Simulation summary

A15 Cr3Ge, (001) in-plane biaxial strain of -2% by PET-OMAD-S (machine-learned potential) → strain energy per atom 15.28 meV atom⁻¹, average in-plane normal stress (+ tensile, − compressive) -10.91 GPa
Ge2BiAsTe5 (Cm, No. 8) by PBEsol → cell volume per atom 29.4 Å³ per atom
zinc-blende ZnO, +1.12% shear deformation between [001] and [110] by HSE12 → calculated bandgap 2.86 eV; vs lab value: unstrained ZnO (zinc blende, F-43m): band gap = 3.27 eV
Y2W2Se9 (P-1) by PET-OMAD-S (machine-learned potential) → bulk modulus K 38 GPa
ScAuPb (F-43m) by r²SCAN → calculated bandgap 0.15 eV
KNaMg2P2 (P4mm, No. 99) by r²SCAN → calculated bandgap 2.03 eV
Zn6ZrO8 (Fm-3m, No. 225) by r²SCAN → calculated minimum vertical band gap 1.850 eV
kesterite Cu2CdGeS4 (I-4, No. 82) by SOGGA → formation energy -0.41 eV/atom